Simulation summary

Calculations on a freestanding nanowire (growth direction [111], diameter 1.26 nm) of titanium(III) nitride (TiN) in Fm3̄m, no. 225 (wire stoichiometry Ti₄₈N₄₈, 96 atoms in the 1D unit cell) with r2SCAN meta-GGA yield a share of the bulk's bonds lost in the ideal cut (bonds of up to 2.54 Å) of 17 % and a share of undercoordinated atoms in the ideal cut of 44 %.
Calculations on a free-standing 0.77 nm diameter [001] nanowire of Al3Hf in I4/mmm (D022 structure, 24 atoms per repeat, as Al18Hf6) with r2SCAN meta-GGA yield a share of the bulk's bonds lost in the ideal cut (bonds of up to 3.33 Å) of 36 % and a share of undercoordinated atoms in the ideal cut of 100 %.
Calculations on a freestanding nanowire (growth direction [110], diameter 1.16 nm) of gold dialuminide (AuAl₂) in Fm3̄m, no. 225 (wire stoichiometry Al₁₆Au₉, 25 atoms in the 1D unit cell) with r2SCAN meta-GGA yield a share of the bulk's bonds lost in the ideal cut (bonds of up to 3.12 Å) of 22 % and a share of undercoordinated atoms in the ideal cut of 72 %.